ωB97X-D3(BJ) run on ScBr3 + SiF4 → ScBr2F + SiBrF3 (gas-phase ligand exchange) finished: r(Sc–F) for the bond formed in the first product = 1.82 Å, Mayer bond order between the newly bonded Sc and F atoms in the first product = 0.98, Hirshfeld partial charge on the Sc atom of the first product = 0.73 e, newly formed Si–Br bond distance in product 2 = 2.16 Å, BO_Mayer(Si–Br) of the new bond in product 2 = 1.27, net charge on Si in the second product from Hirshfeld population analysis = 0.56 e